silicon-I, As_Si–Se_Si pair, charge 0, spin 1/2, about C3v symmetry, nucleus: Se with 3 Si at 2.41 Å, part of the defect, 2.41 Å from the atom with the most spin by PBEsol on HSE06 geometries (remark: probably depends on the cell's size; the isotropic part lacks core polarization; in a test radical the isotropic part was over 25% off the all-electron value) → isotropic ⁷⁷Se hyperfine coupling a 688 MHz, axial ⁷⁷Se hyperfine coupling b (A∥ = a + 2b) 7.27 MHz